Calculated properties

LDA gives the (100) surface of Cu3Ni2Y2 (C2/m) (t_film = 8.8 Å) (remark: doubtful: it includes the strain energy of another functional's geometry) a surface energy of 1.36 J/m².
HSE06 predicts that S on the Br site (next to 6 K) in K2CsBr3 (P-3m1) (site fraction 1/12) has a lattice constant a of 4.887 Å, a lattice constant c of 11.83 Å, a mean distance from the doped site to its 6 nearest neighbours of 3.348 Å and a change in volume per atom of -0.328 %.
r2SCAN gives a neutral Lu vacancy in KLuW2O8 (C2/c) (48-atom cell) a mean outward shift of the defect site's first shell of neighbours of 0.129 Å and a largest shift of a host atom of 0.350 Å.
BEEF-vdW predicts that HfLi2Au2Hg (Cm) has a density of states within about 0.4 eV of the Fermi level of 0.442 states/eV per atom.
r2SCAN gives Ru2TiHf7 (P1) a density of 12.81 g/cm³, a mean distance to the nearest neighbour of 2.746 Å, a lattice constant a of 5.663 Å, a lattice constant b of 5.749 Å, a lattice constant c of 6.500 Å and a mean distance from Ti to its 14 nearest neighbours of 3.143 Å.
MEAM (force field) gives CuNi (Pnma) a volume of 11.3 Å³ per atom.
HSE06 gives V2MnPd8 (C2/m) a magnetic moment of 0.85 μB per atom.
HISS+SOC gives the (110) surface of Sr2OTe (Cmcm) (t_film = 16.2 Å) an electron affinity of 2.27 eV.
r2SCAN+rVV10 gives the (111) surface of Cs2WBr6 (Fm-3m) (12.2 Å film) a work function of 4.16 eV.
MS1 gives the (110) surface of chalcopyrite ZnSiSb2 (t_film = 12.8 Å) an electron affinity of 4.43 eV.
SevenNet-0 (machine-learned potential) predicts that N substituting for O in CsRb2IrO4 (I-4m2) (1 in 16) has a substitution energy of 3.42 eV.
HSE06 predicts that S on the O site (next to 2 Si) in Bi2Si3O9 (P6_3/m) (site fraction 1/18) (remark: doubtful: it includes the strain energy of another functional's geometry) has a substitution energy of 4.01 eV.
MACE-MPA-0 (machine-learned potential) predicts that CoFe4 (P-3m1) has a formation energy of 0.12 eV per atom.
TASK gives the (010) surface of InAlN2 (Pna21) (10.0 Å film) a computed smallest direct gap of 2.429 eV. In the lab, Al0.5In0.5N (alloy, wurtzite, P63mc) shows an optical gap of 2.56 eV (film, sputtered on sapphire, degenerate n-type 10^20-10^21 cm-3, Burstein-Moss shifted).
BEEF-vdW predicts that BiMg5Ga2 (I4/mmm) has a formation energy of -0.06 eV per atom.
HSE06 predicts that Ag2CdPbTe4 (Fmm2) has a computed band gap of 0.00 eV.
r2SCAN predicts that the (100) surface of SnNi2LaP (P4/nmm) (t_film = 8.5 Å) has a density of states within about 0.2 eV of the Fermi level of 0.686 states/eV per atom.
r2SCAN predicts that the (001) surface of Rh2AsSb (P21/c) (11.5 Å film) has a surface energy of 1.46 J/m².
AM05 gives Au8TaSc (P4/m) (remark: doubtful: it includes the strain energy of another functional's geometry) a formation energy of -0.33 eV per atom.
vdW-DF3-opt2 gives the (101) surface of Ti5RhSb2 (I4/mcm) (11.5 Å film) a density of states within about 0.2 eV of the Fermi level of 1.297 states/eV per atom.
HSE06 gives Al on the Zn site in Zn2BaB2O6 (P-1) (site fraction 1/6) (remark: doubtful: the cell isn't fully relaxed) a computed widest gap near the Fermi level of 2.756 eV, a computed gap between filled and empty levels of 1.287 eV, a net spin moment of the cell of 1 μB and a largest spin moment on one atom of 0.105 μB.
r2SCAN predicts that the (110) surface of AlAgLa4 (P4/mmm) (t_film = 8.2 Å) has a mean distance to the nearest neighbour of 3.182 Å, a distance between the film's outermost nuclei of 5.825 Å and a shortest distance between two atoms of 3.132 Å.
r2SCAN predicts that the (10-10) surface of Fe3Al2Ge (P63/mmc) (8.4 Å film) has a mean distance to the nearest neighbour of 2.456 Å, a distance between the film's outermost nuclei of 7.162 Å and a shortest distance between two atoms of 2.248 Å.
PBEsol gives Fe5VTi4 (P4/mmm) a bulk modulus of 215 GPa.